Relaxed structures from a DFT study of these cases:
- Fe on Ga's site with added H near the interface of amorphous SiO2 on amorphous InGaZnO4
- Fe on Ga's site near the interface of amorphous SiO2 on amorphous InGaZnO4

They can include metastable forms and reference structures, such as a clean host or a free molecule. Learned potentials proposed many of the starting structures, and made any amorphous part.

A periodic cell (FeGa19HIn20O150Si35Zn20, charge +1, net moment 5 μB), relaxed in r2SCAN:
246
Lattice="11 0 0 0 11 0 0 0 26.3236" pbc="T T T"
Si 9.325 10.096 0.116
O 4.744 10.289 0.079
O 7.632 9.979 0.188
O 6.726 1.901 0.411
O 9.774 0.559 0.493
O 1.549 7.475 0.509
Zn 8.844 2.16 0.597
O 4.646 3.756 0.571
Zn 0.449 5.784 0.576
Ga 6.282 0.164 0.72
O 2.15 2.511 0.718
O 2.087 10.424 0.803
In 5.404 5.807 0.913
O 9.543 6.024 0.985
O 6.631 7.487 1.155
O 10.008 9.034 1.169
In 8.626 7.577 1.877
Ga 0.913 8.725 1.88
Zn 3.005 3.882 1.951
In 1.873 1.006 2.175
O 9.063 3.236 2.185
O 1.068 4.739 2.199
O 6.046 10.806 2.489
O 4.3 5.42 2.671
Zn 4.601 9.391 2.65
O 2.706 8.461 2.82
Ga 10.702 3.617 2.869
O 10.97 7.476 3.081
O 0.717 10.249 3.134
O 6.016 2.86 3.172
O 3.496 10.94 3.311
O 0.478 2.034 3.368
O 3.152 2.548 3.424
Zn 7.865 2.485 3.451
Zn 3.665 7.005 3.73
O 8.171 8.566 3.655
Ga 5.552 4.527 3.769
Zn 7.407 10.306 3.833
O 7.013 5.645 3.893
Zn 0.809 5.912 3.892
In 5.02 1.224 3.979
Ga 2.24 9.845 4.133
O 8.55 0.842 4.232
O 5.134 8.249 4.227
O 10.368 4.526 4.515
In 10.626 0.606 4.654
Zn 6.844 7.435 4.814
In 9.972 8.181 4.773
O 2.421 6.146 4.949
Ga 2.52 2.197 5.128
In 8.409 4.955 5.337
O 6.183 10.932 5.272
O 1.726 0.547 5.391
O 4.768 4.595 5.441
O 7.287 3.18 5.616
O 2.648 9.017 5.692
O 8.599 6.969 5.832
O 10.519 9.847 5.779
O 4.223 1.877 5.891
Zn 5.046 9.368 5.915
O 0.22 7.011 6.104
O 1.827 3.545 6.248
O 10.068 1.828 6.333
Zn 10.819 3.623 6.344
Ga 3.135 4.938 6.251
In 7.885 1.216 6.357
Ga 1.939 7.516 6.498
Ga 5.646 3.52 6.715
O 6.197 7.974 6.876
In 1.964 10.466 7.238
O 9.402 4.791 7.29
O 3.198 6.415 7.401
Ga 10.025 6.614 7.487
Ga 4.483 0.959 7.62
O 6.094 1.855 7.611
Zn 9.976 9.826 7.64
O 4.26 10.131 7.557
O 8.087 10.491 7.565
O 6.47 4.948 7.729
O 3.932 3.878 7.857
Zn 5.229 6.616 7.935
Ga 7.499 8.761 7.909
O 2.726 1.224 8.194
O 1.623 8.577 8.166
O 9.215 8.088 8.284
Zn 10.3 1.622 8.362
Ga 2.337 2.989 8.402
O 8.444 2.261 8.462
O 0.29 10.954 8.464
Ga 7.931 4.089 8.604
O 0.513 3.207 8.715
O 0.446 6.094 8.715
Ga 6.803 1.516 9.392
In 2.31 6.956 9.413
O 4.389 7.599 9.493
Ga 10.809 4.655 9.647
O 5.034 0.701 9.68
Zn 4.784 4.031 9.745
O 6.859 8.931 9.678
In 4.743 9.604 9.711
O 8.984 4.899 9.931
O 6.595 3.36 9.954
Zn 0.925 9.643 9.986
O 3.082 3.02 10.203
H 6.648 7.429 10.302
O 3.58 5.515 10.571
O 6.484 6.537 10.742
O 2.835 10.115 10.717
O 7.646 0.706 10.816
In 8.372 9.7 10.926
O 10.329 10.35 10.875
In 3.142 1.119 10.95
O 1.423 7.997 11.089
O 0.581 4.966 11.305
O 9.761 2.51 11.446
Fe 8.138 5.81 11.385
Ga 4.739 6.722 11.425
Zn 2.403 4.246 11.534
O 9.126 7.329 11.721
Ga 10.587 0.901 11.868
In 7.732 2.611 11.853
O 1.281 1.619 11.968
O 4.731 8.514 12.055
O 5.707 2.478 12.373
In 0.216 6.907 12.399
Zn 10.653 3.808 12.61
O 7.57 4.598 12.639
In 2.706 8.985 12.747
O 7.603 9.464 12.845
O 3.608 1.042 13.03
O 4.584 5.693 13.104
O 9.92 0.036 13.433
O 2.227 6.864 13.389
Si 5.099 1.483 13.537
O 2.46 4.155 13.463
Ga 5.762 9.173 13.54
O 10.255 5.474 13.629
Zn 8.577 7.929 13.592
O 5.944 0.098 13.666
O 10.488 8.389 13.771
O 1.386 10.233 13.771
Zn 7.915 0.163 13.863
Si 3.122 5.604 13.918
In 1.913 1.966 14.004
O 8.213 2.079 14.036
In 5.94 4.154 13.969
O 10.865 2.655 14.144
Si 10.863 9.905 14.185
O 6.651 7.734 14.387
O 4.078 9.2 14.522
O 5.048 2.467 14.795
Si 9.473 2.545 14.983
Si 9.777 5.447 15.18
O 8.666 6.644 15.377
O 9.095 4.029 15.523
O 3.432 5.628 15.499
O 6.371 5.282 15.556
Si 7.01 6.719 15.617
O 10.402 10.058 15.745
O 2.107 2.001 15.978
O 0.053 5.687 16.122
Si 4.058 9.674 16.094
O 9.726 1.567 16.24
O 5.387 10.575 16.273
O 7.902 10.779 16.422
O 2.745 10.502 16.513
Si 9.508 0.027 16.676
Si 3.599 5.104 17.034
O 6.668 7.402 17.035
O 4.394 3.721 17.067
O 4.231 8.439 17.104
Si 6.517 0.175 17.236
Si 2.464 0.986 17.151
O 6.308 1.771 17.393
O 2.097 4.952 17.64
Si 0.582 5.52 17.633
Si 4.959 2.51 17.949
Si 5.281 7.485 17.881
O 3.782 1.401 18.02
O 4.479 6.093 17.975
O 1.247 0.913 18.212
O 9.885 10.777 18.213
O 0.568 7.01 18.272
O 10.585 4.56 18.479
O 6.498 10.51 18.71
Si 10.905 0.721 19.064
O 10.069 2.088 19.288
O 5.761 8.062 19.325
O 5.359 3.08 19.419
O 2.609 8.106 19.593
Si 1.156 7.395 19.714
Si 10.341 3.598 19.759
Si 5.888 9.593 19.892
O 4.359 9.958 20.305
O 3.131 4.033 20.412
O 0.269 0.056 20.48
O 0.172 8.421 20.485
O 1.335 6.043 20.571
O 0.662 3.527 20.674
Si 4.708 3.854 20.663
O 9.119 4.145 20.698
O 5.285 5.359 20.867
Si 3.342 8.829 20.852
Si 1.783 4.587 21.081
O 6.737 9.768 21.248
Si 0.619 9.738 21.331
O 4.06 7.663 21.739
O 2.195 9.596 21.695
O 4.948 3.013 22.025
Si 5.027 6.408 22.07
Si 8.823 3.978 22.28
O 6.489 6.968 22.431
O 7.531 3.054 22.527
O 1.938 4.709 22.679
O 10.847 9.815 22.727
Si 6.763 10.371 22.77
O 6.081 0.837 22.851
O 8.911 8.047 22.867
Si 6.104 2.434 22.987
O 10.157 3.42 23.001
O 8.548 5.415 23.052
O 8.343 10.615 23.089
Si 7.859 6.893 23.237
O 4.386 5.567 23.332
Si 9.447 9.49 23.415
O 6.095 9.384 23.843
Si 2.934 5.054 23.886
O 5.773 2.877 24.517
Si 10.573 3.425 24.57
O 2.364 6.335 24.718
O 0.742 2.336 24.809
O 2.976 3.691 24.784
O 7.577 6.934 24.847
O 9.71 9.463 25.001
O 2.997 0.917 25.131
O 2.832 9.079 25.07
O 10.909 4.913 25.174
O 9.136 3.155 25.321
Si 2.249 2.365 25.42
In 8.709 5.259 25.615
In 6.183 8.46 25.633
Si 2.75 7.566 25.698
Si 3.146 10.466 25.893
Si 5.948 3.214 26.086
O 4.304 7.281 26.183
O 6.88 4.552 26.311

A periodic cell (FeGa19HIn20O150Si35Zn20, charge +1, net moment 5 μB), relaxed in r2SCAN:
246
Lattice="11 0 0 0 11 0 0 0 26.3236" pbc="T T T"
Si 9.324 10.096 0.114
O 4.74 10.297 0.11
O 7.629 9.977 0.18
O 6.725 1.907 0.403
O 9.764 0.563 0.476
O 1.558 7.484 0.523
Zn 8.847 2.166 0.611
O 4.649 3.763 0.588
Zn 0.461 5.795 0.58
Ga 6.29 0.171 0.724
O 2.174 2.505 0.747
O 2.086 10.421 0.824
In 5.416 5.812 0.928
O 9.555 6.036 0.996
O 6.634 7.498 1.177
O 10.011 9.05 1.182
In 8.636 7.583 1.892
Ga 0.942 8.748 1.883
Zn 3.035 3.882 1.977
In 1.923 1.011 2.211
O 9.086 3.254 2.186
O 1.1 4.745 2.19
O 6.086 10.805 2.496
O 4.342 5.417 2.695
Zn 4.652 9.385 2.665
O 2.759 8.466 2.82
Ga 10.73 3.626 2.864
O 0.014 7.498 3.089
O 6.052 2.856 3.182
O 0.771 10.258 3.157
O 3.545 10.943 3.333
O 0.497 2.038 3.352
Zn 7.907 2.491 3.46
O 3.198 2.556 3.468
Zn 3.716 7.01 3.742
O 8.195 8.537 3.687
Ga 5.596 4.524 3.792
Zn 7.451 10.284 3.823
O 7.061 5.635 3.929
Zn 0.864 5.926 3.868
In 5.076 1.216 4.001
Ga 2.294 9.829 4.138
O 8.6 0.824 4.201
O 5.181 8.247 4.252
O 10.41 4.552 4.503
In 10.684 0.613 4.655
In 10.002 8.168 4.791
O 2.463 6.152 4.936
Zn 6.871 7.409 4.874
Ga 2.623 2.219 5.193
O 6.233 10.905 5.279
O 1.791 0.587 5.424
In 8.444 4.941 5.385
O 4.827 4.596 5.468
O 7.34 3.145 5.609
O 2.704 9.02 5.704
O 10.569 9.852 5.764
O 4.338 1.901 5.949
O 8.642 6.957 5.882
Zn 5.077 9.325 5.955
O 0.235 7.007 6.126
In 7.913 1.174 6.295
O 10.093 1.899 6.284
O 1.925 3.564 6.306
Zn 10.922 3.685 6.293
Ga 3.212 4.993 6.278
Ga 1.946 7.527 6.494
Ga 5.705 3.509 6.744
O 6.256 7.944 6.924
In 2.098 10.501 7.25
O 9.491 4.761 7.303
O 3.068 6.394 7.441
Ga 10.039 6.624 7.519
O 8.217 10.53 7.523
Zn 10.093 9.827 7.647
O 4.319 10.169 7.566
Ga 4.606 0.988 7.693
O 6.26 1.834 7.663
O 6.651 4.904 7.694
O 4.08 3.912 7.917
Ga 7.561 8.834 7.863
Zn 10.483 1.665 8.212
O 1.624 8.628 8.161
O 2.838 1.276 8.262
Zn 5.675 6.616 8.335
O 9.252 8.13 8.305
O 0.403 0.005 8.424
Ga 2.462 3.059 8.453
Ga 8.043 4.026 8.606
O 8.653 2.226 8.687
O 0.629 3.252 8.78
O 0.38 6.161 8.819
In 2.307 6.976 9.38
Ga 6.913 1.444 9.493
O 4.378 7.647 9.47
O 6.863 9.07 9.572
O 5.122 0.704 9.707
Ga 10.842 4.664 9.718
In 4.801 9.614 9.739
Zn 4.923 4.15 9.82
Zn 0.977 9.648 9.918
O 6.691 3.293 9.965
O 9.002 4.876 9.969
H 9.427 2.318 10.259
O 3.199 3.068 10.264
O 6.242 6.059 10.41
O 3.492 5.598 10.549
O 2.873 10.127 10.719
O 10.305 10.265 10.739
In 3.178 1.139 10.902
In 8.4 9.485 10.87
O 7.708 0.694 11.021
O 1.407 8.041 11.071
O 9.745 2.451 11.19
Fe 7.92 5.849 11.219
Ga 4.766 6.759 11.303
O 0.594 4.986 11.37
Zn 2.489 4.305 11.541
O 8.978 7.348 11.627
Ga 10.557 0.818 11.7
O 1.249 1.473 11.889
In 7.69 2.792 11.88
O 4.753 8.508 12.034
In 0.112 6.967 12.278
O 5.638 2.537 12.353
O 7.492 4.739 12.655
In 2.696 8.983 12.694
O 7.525 9.4 12.765
O 3.583 1.035 13.005
Zn 0.299 4.066 13.076
O 4.486 5.758 13.084
O 9.878 0.047 13.287
Zn 7.844 0.249 13.326
O 2.136 7.012 13.43
Si 5.061 1.524 13.522
O 2.293 4.34 13.465
Ga 5.726 9.206 13.534
O 5.908 0.13 13.612
Zn 8.467 7.88 13.572
O 10.262 5.601 13.668
O 10.374 8.409 13.661
O 1.295 10.233 13.795
O 8.182 2.103 13.889
Si 3.039 5.748 13.918
In 1.734 1.407 13.98
O 10.822 2.537 14.03
In 5.814 4.236 13.95
Si 10.726 9.904 14.117
O 6.581 7.772 14.428
O 4.022 9.263 14.493
O 5.037 2.496 14.786
Si 9.418 2.53 14.872
Si 9.719 5.491 15.188
O 9.089 4.024 15.41
O 8.595 6.664 15.393
O 3.37 5.727 15.5
O 6.311 5.305 15.563
Si 6.939 6.745 15.645
O 10.242 10.058 15.653
O 2.065 1.969 15.861
O 9.617 1.557 16.138
Si 4.006 9.708 16.078
O 10.968 5.692 16.168
O 5.313 10.63 16.271
O 2.679 10.52 16.503
Si 9.406 0.033 16.642
O 7.818 10.755 16.555
O 4.349 3.782 17.024
Si 3.538 5.157 17.02
Si 2.423 1.03 17.106
O 6.61 7.409 17.075
O 4.181 8.464 17.075
Si 6.43 0.217 17.266
O 6.262 1.823 17.376
O 2.042 4.953 17.627
Si 0.527 5.514 17.664
Si 4.914 2.573 17.91
Si 5.21 7.522 17.894
O 3.735 1.464 17.961
O 4.396 6.136 17.991
O 9.919 10.789 18.142
O 1.214 1.031 18.172
O 0.519 7.001 18.309
O 10.547 4.54 18.509
O 6.331 10.598 18.76
Si 10.895 0.737 19.027
O 10.021 2.071 19.31
O 5.67 8.116 19.335
O 5.301 3.132 19.387
O 2.549 8.094 19.646
Si 10.308 3.577 19.787
Si 1.095 7.383 19.757
Si 5.784 9.638 19.929
O 0.305 0.034 20.41
O 3.094 4.055 20.434
O 4.261 9.974 20.381
O 0.101 8.408 20.515
O 1.262 6.028 20.612
O 0.635 3.502 20.696
Si 4.676 3.879 20.658
O 9.092 4.132 20.726
O 5.255 5.383 20.868
Si 3.274 8.816 20.913
Si 1.74 4.577 21.113
Si 0.561 9.741 21.328
O 6.664 9.789 21.27
O 4.02 7.657 21.783
O 2.114 9.552 21.763
O 4.945 3.026 22.006
Si 5 6.409 22.091
Si 8.805 3.968 22.309
O 6.463 6.966 22.453
O 7.52 3.034 22.557
O 1.908 4.696 22.71
O 10.745 9.9 22.689
Si 6.682 10.372 22.801
O 6.014 0.844 22.884
O 8.881 8.052 22.87
Si 6.074 2.442 22.997
O 10.147 3.42 23.023
O 8.525 5.41 23.07
O 8.255 10.607 23.15
O 4.368 5.548 23.342
Si 7.839 6.891 23.25
Si 9.391 9.502 23.424
Si 2.917 5.047 23.906
O 6.003 9.378 23.86
O 5.744 2.903 24.522
Si 10.57 3.431 24.591
O 2.36 6.338 24.732
O 0.736 2.342 24.845
O 2.967 3.69 24.809
O 7.57 6.942 24.862
O 9.709 9.453 25.001
O 2.991 0.914 25.15
O 2.838 9.081 25.087
O 10.909 4.923 25.183
O 9.133 3.169 25.34
Si 2.247 2.363 25.448
In 8.711 5.27 25.632
In 6.173 8.462 25.649
Si 2.756 7.568 25.71
Si 3.147 10.466 25.913
Si 5.944 3.223 26.091
O 4.309 7.276 26.192
O 6.88 4.558 26.317

A periodic cell (FeGa19HIn20O150Si35Zn20, charge +1, net moment 5 μB), relaxed in r2SCAN:
246
Lattice="11 0 0 0 11 0 0 0 26.3236" pbc="T T T"
Si 9.335 10.099 0.109
O 4.757 10.3 0.087
O 7.642 9.984 0.183
O 6.74 1.908 0.411
O 9.784 0.568 0.46
O 1.568 7.487 0.511
Zn 8.856 2.166 0.6
O 4.66 3.764 0.574
Zn 0.467 5.799 0.576
Ga 6.298 0.172 0.727
O 2.175 2.52 0.729
O 2.099 10.432 0.811
In 5.424 5.814 0.917
O 9.561 6.037 0.99
O 6.655 7.492 1.158
O 10.022 9.053 1.175
In 8.649 7.589 1.892
Ga 0.94 8.745 1.881
Zn 3.028 3.893 1.965
In 1.908 1.02 2.189
O 9.078 3.241 2.187
O 1.091 4.752 2.193
O 6.077 10.816 2.496
O 4.328 5.428 2.678
Zn 4.637 9.405 2.664
O 2.736 8.477 2.819
Ga 10.722 3.629 2.858
O 10.994 7.497 3.08
O 0.751 10.265 3.146
O 6.039 2.868 3.178
O 3.527 10.958 3.316
O 0.494 2.045 3.354
Zn 7.89 2.487 3.465
O 3.179 2.567 3.451
Zn 3.698 7.019 3.729
O 8.191 8.567 3.676
Ga 5.58 4.536 3.779
O 7.041 5.656 3.909
Zn 0.839 5.931 3.884
Zn 7.428 10.309 3.851
In 5.047 1.237 4.002
Ga 2.275 9.854 4.135
O 8.583 0.841 4.242
O 5.162 8.258 4.233
O 10.393 4.548 4.497
In 10.668 0.619 4.657
Zn 6.864 7.438 4.845
In 10 8.195 4.781
O 2.45 6.165 4.941
Ga 2.569 2.231 5.166
In 8.432 4.951 5.346
O 6.195 10.934 5.278
O 1.773 0.581 5.412
O 4.802 4.608 5.452
O 7.317 3.171 5.608
O 2.688 9.04 5.696
O 10.565 9.86 5.782
O 4.269 1.914 5.936
O 8.64 6.964 5.852
Zn 5.058 9.371 5.932
O 0.248 7.018 6.099
O 10.134 1.866 6.316
O 1.88 3.584 6.275
Zn 10.882 3.66 6.3
Ga 3.179 4.982 6.265
In 7.936 1.225 6.359
Ga 1.962 7.54 6.488
Ga 5.662 3.51 6.725
O 6.22 7.97 6.883
O 9.457 4.772 7.281
In 2.019 10.501 7.253
O 3.212 6.454 7.404
Ga 10.025 6.628 7.468
O 8.134 10.496 7.532
O 6.153 1.847 7.626
Zn 10.017 9.836 7.648
O 4.266 10.157 7.567
Ga 4.529 0.977 7.673
O 6.54 4.915 7.721
O 4.01 3.946 7.906
Ga 7.516 8.782 7.917
Zn 5.303 6.618 8.015
O 1.616 8.609 8.152
O 2.772 1.276 8.27
Zn 10.401 1.666 8.327
O 9.232 8.103 8.289
O 8.521 2.219 8.448
Ga 2.438 3.066 8.478
O 0.335 10.98 8.463
Ga 7.98 4.03 8.576
O 0.417 6.133 8.727
O 0.602 3.234 8.794
Ga 6.874 1.456 9.392
In 2.276 7.005 9.399
O 4.386 7.621 9.49
Ga 10.81 4.681 9.645
O 6.864 9.013 9.644
O 5.079 0.698 9.691
In 4.791 9.605 9.732
Zn 4.943 4.19 9.828
O 8.973 4.918 9.902
O 6.701 3.27 9.977
Zn 0.927 9.67 9.98
O 3.222 3.082 10.268
O 3.374 5.633 10.601
O 6.152 5.883 10.604
O 2.848 10.114 10.713
O 7.678 0.683 10.866
In 3.13 1.131 10.88
In 8.365 9.641 10.927
O 10.312 10.344 10.855
Fe 7.911 5.941 11.091
O 1.362 8.033 11.104
O 0.53 4.993 11.329
Ga 4.704 6.742 11.329
O 9.763 2.54 11.457
Zn 2.386 4.27 11.539
O 8.962 7.348 11.661
Ga 10.564 0.902 11.824
In 7.742 2.61 11.837
O 1.265 1.625 11.94
O 4.742 8.493 12.051
In 0.136 6.906 12.362
O 5.751 2.584 12.469
Zn 10.744 3.778 12.62
O 7.634 4.713 12.661
In 2.68 8.963 12.719
O 7.57 9.482 12.861
O 3.613 1.076 12.959
O 4.488 5.696 13.109
H 8.422 4.886 13.215
O 9.908 0.057 13.41
O 2.124 6.88 13.433
Si 5.075 1.505 13.54
O 2.365 4.169 13.476
Ga 5.75 9.181 13.533
O 10.108 5.472 13.629
Zn 8.517 7.929 13.581
O 5.93 0.133 13.656
O 10.417 8.393 13.711
Zn 7.904 0.2 13.806
O 1.36 10.212 13.754
Si 3.034 5.62 13.926
In 1.917 1.937 13.983
O 8.22 2.117 14.028
In 5.753 4.181 13.998
O 10.875 2.667 14.167
Si 10.829 9.902 14.15
O 6.644 7.715 14.39
O 4.071 9.213 14.502
O 4.916 2.455 14.814
Si 9.479 2.545 14.994
Si 9.767 5.457 15.229
O 6.416 5.253 15.527
O 3.4 5.615 15.505
O 8.665 6.652 15.454
O 9.101 4.026 15.557
Si 7.004 6.712 15.63
O 10.367 10.033 15.712
O 2.078 2.002 15.961
O 0.081 5.684 16.111
Si 4.046 9.679 16.078
O 9.72 1.548 16.232
O 5.383 10.566 16.268
O 7.891 10.768 16.436
O 2.737 10.513 16.49
Si 9.497 0.006 16.664
Si 3.574 5.099 17.042
O 6.624 7.379 17.041
Si 2.455 0.994 17.135
O 4.409 3.74 17.067
O 4.201 8.44 17.086
Si 6.506 0.174 17.235
O 6.301 1.773 17.375
Si 0.579 5.508 17.639
O 2.081 4.914 17.654
Si 4.957 2.514 17.942
Si 5.239 7.493 17.883
O 3.774 1.413 17.999
O 4.432 6.105 17.984
O 1.249 0.914 18.206
O 9.899 10.759 18.196
O 0.575 7 18.269
O 10.563 4.558 18.472
O 6.475 10.525 18.716
Si 10.906 0.712 19.053
O 10.068 2.079 19.277
O 5.73 8.078 19.318
O 5.356 3.072 19.416
O 2.606 8.112 19.592
Si 1.159 7.391 19.714
Si 10.335 3.588 19.754
Si 5.869 9.605 19.897
O 4.343 9.971 20.317
O 3.132 4.015 20.421
O 0.269 0.045 20.467
O 0.168 8.409 20.483
O 1.347 6.036 20.564
O 0.661 3.527 20.662
Si 4.712 3.848 20.664
O 9.117 4.129 20.699
O 5.279 5.359 20.855
Si 3.336 8.831 20.858
Si 1.784 4.58 21.083
O 6.727 9.77 21.248
Si 0.611 9.731 21.328
O 4.061 7.663 21.735
O 2.183 9.586 21.702
O 4.965 3.013 22.024
Si 5.027 6.407 22.063
Si 8.831 3.969 22.285
O 6.492 6.961 22.42
O 7.546 3.036 22.536
O 1.935 4.71 22.681
O 10.836 9.816 22.721
Si 6.756 10.366 22.775
O 6.077 0.833 22.863
O 8.909 8.04 22.859
Si 6.113 2.431 22.994
O 10.171 3.423 23.004
O 8.548 5.409 23.044
O 8.336 10.606 23.093
Si 7.859 6.885 23.232
O 4.387 5.564 23.322
Si 9.441 9.481 23.415
O 6.088 9.373 23.841
Si 2.936 5.059 23.886
O 5.781 2.884 24.52
Si 10.584 3.436 24.576
O 2.376 6.347 24.715
O 0.753 2.349 24.823
O 2.985 3.699 24.787
O 7.58 6.93 24.841
O 9.71 9.444 25
O 3.008 0.925 25.139
O 2.849 9.089 25.075
O 10.921 4.927 25.173
O 9.148 3.17 25.326
Si 2.263 2.374 25.43
In 8.722 5.271 25.625
In 6.198 8.464 25.639
Si 2.767 7.574 25.699
Si 3.161 10.474 25.901
Si 5.961 3.221 26.09
O 4.322 7.284 26.181
O 6.894 4.558 26.314

A periodic cell (FeGa19HIn20O150Si35Zn20, charge +3, net moment 3 μB), relaxed in HSE06:
246
Lattice="11 0 0 0 11 0 0 0 26.3236" pbc="T T T"
Si 9.326 10.069 0.096
O 4.756 10.306 0.071
O 7.636 9.968 0.231
O 9.809 0.533 0.389
O 6.762 1.909 0.381
Zn 8.918 2.142 0.443
O 1.611 7.495 0.501
O 4.697 3.74 0.57
Zn 0.471 5.837 0.56
Ga 6.288 0.176 0.692
O 2.204 2.488 0.744
O 2.116 10.403 0.807
In 5.429 5.793 0.875
O 9.56 6.057 0.987
O 6.655 7.467 1.111
O 10.038 9.055 1.173
In 8.622 7.618 1.82
Ga 0.99 8.768 1.842
O 9.199 3.23 2.045
Zn 3.075 3.87 1.958
In 1.918 0.991 2.177
O 1.145 4.758 2.171
O 6.063 10.874 2.48
O 4.396 5.43 2.683
Zn 4.643 9.448 2.662
Ga 10.797 3.621 2.806
O 2.803 8.496 2.818
O 0.104 7.511 3.062
O 0.789 10.276 3.134
Zn 7.957 2.434 3.187
O 6.137 2.887 3.307
O 3.518 0 3.351
O 0.548 2.047 3.359
O 3.249 2.615 3.504
O 8.228 8.59 3.618
Zn 3.767 7.038 3.721
Ga 5.619 4.564 3.816
Zn 0.93 5.936 3.837
Zn 7.462 10.338 3.768
O 7.082 5.671 3.899
In 5.051 1.272 3.997
Ga 2.291 9.839 4.125
O 8.607 0.896 4.164
O 5.213 8.305 4.246
O 10.451 4.521 4.465
In 10.681 0.661 4.656
In 10.047 8.195 4.693
Zn 6.928 7.474 4.805
O 2.514 6.181 4.956
Ga 2.611 2.229 5.191
In 8.522 4.973 5.239
O 6.254 10.993 5.246
O 1.742 0.634 5.472
O 4.883 4.655 5.518
O 2.714 9.082 5.703
O 10.539 9.878 5.676
O 8.709 6.968 5.781
O 7.398 3.304 5.855
Zn 5.115 9.421 5.93
O 4.306 1.908 5.963
O 0.302 7.069 6.072
In 7.848 1.233 6.229
O 10.028 1.904 6.335
O 1.918 3.6 6.313
Zn 10.906 3.657 6.277
Ga 3.231 5.008 6.274
Ga 2.014 7.564 6.482
Ga 5.745 3.615 6.828
O 6.307 8.057 6.892
O 9.512 4.862 7.26
In 2.072 10.523 7.274
O 3.289 6.493 7.414
Ga 10.087 6.711 7.426
Zn 10.046 9.877 7.525
O 8.202 10.611 7.484
O 4.319 10.222 7.565
Ga 4.568 1.047 7.687
O 6.217 1.937 7.714
O 4.001 3.942 7.918
Ga 7.573 8.912 7.92
O 6.529 4.973 7.962
Zn 5.35 6.726 7.966
O 1.67 8.622 8.134
O 9.27 8.165 8.234
O 2.777 1.308 8.277
Zn 10.336 1.657 8.279
Ga 2.376 3.09 8.401
O 0.328 10.993 8.427
Ga 8.156 4.204 8.465
O 0.53 6.199 8.706
O 0.548 3.264 8.753
O 8.583 2.439 8.885
In 2.393 7.068 9.406
Ga 6.77 1.719 9.541
O 4.506 7.668 9.523
Ga 10.96 4.774 9.643
O 6.887 9.246 9.61
O 5.024 0.8 9.686
In 4.791 9.698 9.726
Zn 4.768 4.17 9.804
O 9.104 5.03 9.906
Zn 0.806 9.627 9.908
O 3.024 3.118 10.271
O 6.45 3.399 10.325
H 9.371 2.495 10.522
O 2.719 10.115 10.48
O 3.601 5.651 10.614
In 3.008 1.129 10.701
O 10.202 10.419 10.831
O 6.55 6.398 10.916
In 8.199 9.967 10.981
O 7.465 0.913 11.069
O 1.38 8.03 11.099
Fe 8.081 5.827 11.203
O 0.644 4.957 11.366
Ga 4.806 6.929 11.378
O 9.648 2.463 11.47
Zn 2.535 4.368 11.659
O 9.013 7.1 11.732
Ga 10.572 0.848 11.93
O 4.76 8.775 11.943
O 1.282 1.493 12.059
In 7.386 2.726 12.173
O 8.067 4.735 12.428
In 0.307 6.902 12.468
O 3.706 0.435 12.57
Zn 10.648 3.84 12.62
In 2.733 9.244 12.604
O 7.564 9.458 12.88
O 5.48 2.55 12.996
O 4.568 6.357 13.137
O 9.85 0.015 13.457
Si 4.783 1.151 13.525
O 2.882 4.488 13.568
O 2.109 7.18 13.563
Zn 8.454 7.879 13.631
O 10.359 8.386 13.649
Ga 5.7 9.14 13.558
O 10.42 5.463 13.704
O 1.283 10.241 13.85
O 5.912 0.061 13.869
Zn 7.857 0.14 14
O 8.193 2.073 14.044
O 10.829 2.549 14.028
Si 3.216 6.083 13.951
In 1.75 1.421 14.155
Si 10.741 9.848 14.2
O 6.564 7.713 14.412
O 4.011 9.227 14.519
In 4.732 3.802 14.599
O 3.861 1.838 14.69
Si 9.489 2.493 14.96
O 6.301 4.989 14.979
Si 9.761 5.42 15.178
O 8.498 6.458 15.196
Si 6.829 6.429 15.389
O 9.195 3.965 15.534
O 3.531 5.875 15.561
O 10.24 9.935 15.741
O 1.554 1.685 16.125
Si 4.01 9.582 16.12
O 9.705 1.482 16.184
O 10.891 5.846 16.214
O 5.322 10.473 16.38
O 7.82 10.822 16.416
O 2.712 10.388 16.608
Si 9.438 10.979 16.691
O 4.302 3.783 16.822
O 6.503 6.869 16.906
O 4.235 8.271 17.011
Si 3.486 5.224 17.063
Si 6.437 0.202 17.242
O 6.112 1.803 17.21
Si 2.278 0.83 17.256
O 1.985 4.953 17.535
Si 0.469 5.545 17.677
Si 4.809 2.552 17.849
Si 5.275 7.357 17.839
O 3.597 1.519 17.928
O 4.352 6.043 18.134
O 9.817 10.724 18.214
O 0.512 6.992 18.372
O 1.268 0.615 18.487
O 10.54 4.508 18.478
O 6.497 10.665 18.755
O 5.902 8.111 19.127
Si 10.816 0.602 19.166
O 5.241 3.208 19.244
O 10.07 2.029 19.253
O 2.575 8.068 19.612
Si 10.326 3.532 19.752
Si 1.14 7.348 19.803
Si 5.915 9.596 19.833
O 4.365 9.898 20.19
O 3.112 3.967 20.475
O 0.656 3.468 20.648
Si 4.703 3.87 20.621
O 1.349 5.977 20.607
O 0.177 8.351 20.607
O 0.009 10.962 20.619
O 9.106 4.073 20.68
O 5.247 5.382 20.814
Si 3.332 8.837 20.823
Si 1.756 4.516 21.125
O 6.722 9.724 21.211
Si 0.597 9.694 21.417
O 2.206 9.667 21.634
O 4.074 7.69 21.713
O 5.088 2.976 21.9
Si 5.003 6.407 22.044
Si 8.857 3.947 22.273
O 6.467 6.93 22.425
O 7.617 2.974 22.561
O 1.889 4.637 22.722
Si 6.808 10.338 22.73
O 6.123 0.8 22.825
O 8.906 8 22.811
O 10.924 9.699 22.864
Si 6.164 2.395 22.952
O 10.23 3.46 22.966
O 8.538 5.385 22.996
O 8.399 10.563 23.006
Si 7.857 6.852 23.196
O 4.34 5.535 23.264
Si 9.451 9.414 23.411
O 6.161 9.37 23.828
Si 2.916 5.038 23.886
O 5.779 2.854 24.472
Si 10.614 3.483 24.538
O 2.38 6.341 24.7
O 0.755 2.384 24.848
O 2.997 3.699 24.815
O 7.598 6.906 24.808
O 9.604 9.348 25.007
O 2.987 0.915 25.134
O 2.867 9.083 25.054
O 9.156 3.215 25.241
O 10.922 4.962 25.166
Si 2.267 2.369 25.438
In 8.736 5.285 25.618
In 6.226 8.44 25.599
Si 2.791 7.569 25.671
Si 3.164 10.464 25.882
Si 5.976 3.211 26.037
O 4.346 7.264 26.136
O 6.894 4.554 26.255
